When MgAg2Zn9 (P6/mmm) is calculated with r²SCAN, the n(Ag 4d) per atom summed over filled states is 9.8, the silver 4d band centre (filled states only, Fermi level at zero) is -5.72 eV, the n(Zn 3d) per atom summed over filled states is 10 and the zinc 3d band centre (filled states only, Fermi level at zero) is -7.75 eV.
When Rb2KGaSb2 (Ibam) is calculated with r2SCAN+rVV10, the n(Ga 4p) per atom summed over filled states is 2.0, the n(Sb 5s) per atom summed over filled states is 1.6, the Sb 5s-band center vs. VBM (occupied states) is -8.13 eV, the n(Sb 5p) per atom summed over filled states is 4.2 and the Sb 5p-band center vs. VBM (occupied states) is -1.14 eV.
When rhombohedral Na$_2$TlLaBr$_6$ (#146) is calculated with r2SCAN+rVV10, the n(Tl 6s) per atom summed over filled states is 2.0, the Tl 6s-band center vs. VBM (occupied states) is -3.19 eV, the n(Tl 6p) per atom summed over filled states is 0.8, the n(La 5d) per atom summed over filled states is 1.6, the n(La 4f) per atom summed over filled states is 0.2 and the La 4f-band center vs. VBM (occupied states) is -1.16 eV.
When tetragonal RbInTe$_2$ (#140) is calculated with r2SCAN+rVV10, the n(Rb 4p) per atom summed over filled states is 6.0, the Rb 4p-band center vs. VBM (occupied states) is -10.92 eV, the n(In 5s) per atom summed over filled states is 1.1, the In 5s-band center vs. VBM (occupied states) is -5.33 eV, the n(In 5p) per atom summed over filled states is 1.7 and the n(Te 5s) per atom summed over filled states is 1.7.
When orthorhombic Mn$_5$Rh (#65) is calculated with r²SCAN, the n(Mn 3d) per atom summed over filled states is 5.6, the manganese 3d band centre (filled states only, Fermi level at zero) is -3.48 eV, the n(Rh 4d) per atom summed over filled states is 8.5 and the rhodium 4d band centre (filled states only, Fermi level at zero) is -3.03 eV.
When tetragonal Sr$_4$RhAu (#123) is calculated with r²SCAN, the n(Rh 4d) per atom summed over filled states is 9.1, the rhodium 4d band centre (filled states only, Fermi level at zero) is -1.49 eV, the n(Au 5d) per atom summed over filled states is 9.9 and the gold 5d band centre (filled states only, Fermi level at zero) is -4.85 eV.
When orthorhombic ScMg$_2$Sn$_3$ (#65) is calculated with r²SCAN, the n(Sc 3d) per atom summed over filled states is 2.1, the scandium 3d band centre (filled states only, Fermi level at zero) is -1.88 eV, the n(Sn 5s) per atom summed over filled states is 1.6, the tin 5s band centre (filled states only, Fermi level at zero) is -7.45 eV, the n(Sn 5p) per atom summed over filled states is 3.2 and the tin 5p band centre (filled states only, Fermi level at zero) is -3.12 eV.
When monoclinic CsCd(SCN)$_3$ (#14) is calculated with r²SCAN, the n(N 2p) per atom summed over filled states is 3.8, the N 2p-band center vs. VBM (occupied states) is -3.21 eV, the n(S 3p) per atom summed over filled states is 4.3 and the S 3p-band center vs. VBM (occupied states) is -2.00 eV.
When Rb2BaMnI6 (No. 148) is calculated with r2SCAN+U+rVV10, the n(I 5p) per atom summed over filled states is 5.7 and the I 5p-band center vs. VBM (occupied states) is -1.04 eV.
When Sc3TeSe (P21/m) is calculated with r²SCAN, the n(Sc 3d) per atom summed over filled states is 2.0, the scandium 3d band centre (filled states only, Fermi level at zero) is -2.00 eV, the n(Te 5s) per atom summed over filled states is 1.7, the tellurium 5s band centre (filled states only, Fermi level at zero) is -12.83 eV, the n(Te 5p) per atom summed over filled states is 4.6 and the tellurium 5p band centre (filled states only, Fermi level at zero) is -4.52 eV.
When rhombohedral SrIrCuGa (#160) is calculated with r²SCAN, the n(Ir 5d) per atom summed over filled states is 8.4, the iridium 5d band centre (filled states only, Fermi level at zero) is -2.38 eV, the n(Cu 3d) per atom summed over filled states is 9.7, the copper 3d band centre (filled states only, Fermi level at zero) is -3.15 eV, the n(Ga 4s) per atom summed over filled states is 1.3 and the gallium 4s band centre (filled states only, Fermi level at zero) is -7.07 eV.
We ran r²SCAN on cubic Gd$_4$Ru$_6$O$_{19}$ (#197) and found that its n(O 2p) per atom summed over filled states is 4.8 and its oxygen 2p band centre (filled states only, Fermi level at zero) is -4.06 eV.
When Fe (Fd-3m) is calculated with r²SCAN, the n(Fe 3d) per atom summed over filled states is 6.8 and the iron 3d band centre (filled states only, Fermi level at zero) is -2.59 eV.
We ran r2SCAN+rVV10 on orthorhombic Rb$_2$LiAlBi$_2$ (#72) and found that its n(Rb 4p) per atom summed over filled states is 6.0, its Rb 4p-band center vs. VBM (occupied states) is -12.17 eV, its n(Al 3p) per atom summed over filled states is 1.9, its n(Bi 6s) per atom summed over filled states is 1.7, its Bi 6s-band center vs. VBM (occupied states) is -10.23 eV and its n(Bi 6p) per atom summed over filled states is 4.2.
We ran r²SCAN on tetragonal LaRh$_2$Bi$_2$ (#129) and found that its n(Bi 6s) per atom summed over filled states is 1.6, its bismuth 6s band centre (filled states only, Fermi level at zero) is -11.54 eV, its n(Bi 6p) per atom summed over filled states is 3.2 and its bismuth 6p band centre (filled states only, Fermi level at zero) is -3.56 eV.
When monoclinic Y$_6$C$_2$AsSe$_3$ (#12) is calculated with r²SCAN, the n(Y 4d) per atom summed over filled states is 1.9, the n(C 2p) per atom summed over filled states is 3.4, the carbon 2p band centre (filled states only, Fermi level at zero) is -1.98 eV, the n(As 4s) per atom summed over filled states is 1.5, the arsenic 4s band centre (filled states only, Fermi level at zero) is -11.22 eV and the n(As 4p) per atom summed over filled states is 3.9.
We ran r²SCAN on Mo4Ga20Te (I4/m) and found that its n(Te 5s) per atom summed over filled states is 1.7, its tellurium 5s band centre (filled states only, Fermi level at zero) is -11.43 eV, its n(Te 5p) per atom summed over filled states is 4.1 and its tellurium 5p band centre (filled states only, Fermi level at zero) is -3.17 eV.
When cubic TiTaFe$_2$ (#225) is calculated with r²SCAN, the n(Ti 3d) per atom summed over filled states is 2.9, the titanium 3d band centre (filled states only, Fermi level at zero) is -2.22 eV, the n(Ta 5d) per atom summed over filled states is 4.1, the tantalum 5d band centre (filled states only, Fermi level at zero) is -2.76 eV, the n(Fe 3d) per atom summed over filled states is 6.9 and the iron 3d band centre (filled states only, Fermi level at zero) is -2.04 eV.
When trigonal NaAlMo$_2$O$_8$ (#164) is calculated with r²SCAN, the n(Al 3p) per atom summed over filled states is 0.6, the Al 3p-band center vs. VBM (occupied states) is -4.45 eV, the n(Mo 4d) per atom summed over filled states is 3.4, the Mo 4d-band center vs. VBM (occupied states) is -3.78 eV, the n(O 2p) per atom summed over filled states is 4.8 and the O 2p-band center vs. VBM (occupied states) is -2.12 eV.
We ran r2SCAN+U on Tutton salt Tl$_2$Ni(SeO$_4$)$_2$·6H$_2$O and found that its n(H 1s) per atom summed over filled states is 0.4, its H 1s-band center vs. VBM (occupied states) is -7.03 eV, its n(Se 4p) per atom summed over filled states is 1.4, its Se 4p-band center vs. VBM (occupied states) is -5.39 eV, its n(O 2p) per atom summed over filled states is 4.9 and its O 2p-band center vs. VBM (occupied states) is -3.10 eV.
We ran r²SCAN on aluminogermanate sodalite Na$_4$Al$_3$Ge$_3$O$_{12}$I and found that its n(Al 3p) per atom summed over filled states is 0.7, its Al 3p-band center vs. VBM (occupied states) is -3.34 eV, its n(Ge 4s) per atom summed over filled states is 0.5, its Ge 4s-band center vs. VBM (occupied states) is -7.41 eV, its n(Ge 4p) per atom summed over filled states is 1.0 and its Ge 4p-band center vs. VBM (occupied states) is -4.19 eV.
We ran r²SCAN on LiAlSi (F-43m) and found that its n(Al 3p) per atom summed over filled states is 2.1, its Al 3p-band center vs. VBM (occupied states) is -3.95 eV, its n(Si 3p) per atom summed over filled states is 3.5 and its Si 3p-band center vs. VBM (occupied states) is -2.96 eV.
We ran r2SCAN+rVV10 on monoclinic PtTe$_5$ (#10) and found that its n(Pt 5d) per atom summed over filled states is 8.9, its platinum 5d band centre (filled states only, Fermi level at zero) is -4.21 eV, its n(Te 5s) per atom summed over filled states is 1.9, its tellurium 5s band centre (filled states only, Fermi level at zero) is -11.63 eV, its n(Te 5p) per atom summed over filled states is 4.0 and its tellurium 5p band centre (filled states only, Fermi level at zero) is -3.44 eV.
When cubic ScAuGe (#216) is calculated with r²SCAN, the n(Sc 3d) per atom summed over filled states is 1.8, the Sc 3d-band center vs. VBM (occupied states) is -2.67 eV, the n(Au 5d) per atom summed over filled states is 9.5, the Au 5d-band center vs. VBM (occupied states) is -5.89 eV, the n(Ge 4s) per atom summed over filled states is 1.6 and the Ge 4s-band center vs. VBM (occupied states) is -8.84 eV.
When MnRh5Ir2 (I4/mmm) is calculated with r²SCAN, the n(Mn 3d) per atom summed over filled states is 5.5, the manganese 3d band centre (filled states only, Fermi level at zero) is -2.91 eV, the n(Rh 4d) per atom summed over filled states is 8.2, the rhodium 4d band centre (filled states only, Fermi level at zero) is -3.04 eV, the n(Ir 5d) per atom summed over filled states is 7.8 and the iridium 5d band centre (filled states only, Fermi level at zero) is -3.84 eV.
We ran r²SCAN on Ni7Zn3 (C2/m) and found that its n(Ni 3d) per atom summed over filled states is 8.9, its nickel 3d band centre (filled states only, Fermi level at zero) is -1.82 eV, its n(Zn 3d) per atom summed over filled states is 10 and its zinc 3d band centre (filled states only, Fermi level at zero) is -7.31 eV.
When orthorhombic CsHgPdF$_5$ (#74) is calculated with r²SCAN, the n(Cs 5p) per atom summed over filled states is 6.0, the Cs 5p-band center vs. VBM (occupied states) is -7.05 eV, the n(Hg 5d) per atom summed over filled states is 9.9, the Hg 5d-band center vs. VBM (occupied states) is -5.70 eV, the n(Pd 4d) per atom summed over filled states is 8.4 and the Pd 4d-band center vs. VBM (occupied states) is -1.92 eV.
We ran r2SCAN+rVV10 on Gd6IrCl11 (No. 12) and found that its n(Gd 5d) per atom summed over filled states is 1.7, its Gd 5d-band center vs. VBM (occupied states) is -3.72 eV, its n(Gd 4f) per atom summed over filled states is 7.1, its Gd 4f-band center vs. VBM (occupied states) is -6.19 eV, its n(Ir 5d) per atom summed over filled states is 7.9 and its Ir 5d-band center vs. VBM (occupied states) is -2.72 eV.
We ran r²SCAN on filled skutterudite LaPt$_4$Ge$_{12}$ and found that its n(La 5d) per atom summed over filled states is 2.1, its lanthanum 5d band centre (filled states only, Fermi level at zero) is -2.87 eV, its n(La 4f) per atom summed over filled states is 0.2, its lanthanum 4f band centre (filled states only, Fermi level at zero) is -1.37 eV, its n(Pt 5d) per atom summed over filled states is 8.9 and its platinum 5d band centre (filled states only, Fermi level at zero) is -3.86 eV.
We ran r²SCAN on tetragonal BaPtIn$_2$Sn (#107) and found that its n(Ba 5p) per atom summed over filled states is 6.0, its barium 5p band centre (filled states only, Fermi level at zero) is -13.70 eV, its n(Pt 5d) per atom summed over filled states is 9.1, its platinum 5d band centre (filled states only, Fermi level at zero) is -3.11 eV, its n(In 5s) per atom summed over filled states is 1.3 and its indium 5s band centre (filled states only, Fermi level at zero) is -5.41 eV.
When triclinic C$_4$H$_7$Al$_3$FN$_2$O$_{12}$P$_3$ (#2) is calculated with r2SCAN+rVV10, the n(Al 3p) per atom summed over filled states is 0.7, the Al 3p-band center vs. VBM (occupied states) is -4.86 eV, the n(C 2p) per atom summed over filled states is 2.8, the C 2p-band center vs. VBM (occupied states) is -4.61 eV, the n(P 3p) per atom summed over filled states is 1.1 and the P 3p-band center vs. VBM (occupied states) is -5.43 eV.
We ran r2SCAN+rVV10 on Ba6Rh2AsBr3 (C2/m) and found that its n(As 4p) per atom summed over filled states is 4.9, its As 4p-band center vs. VBM (occupied states) is -0.75 eV, its n(Br 4p) per atom summed over filled states is 5.8 and its Br 4p-band center vs. VBM (occupied states) is -4.35 eV.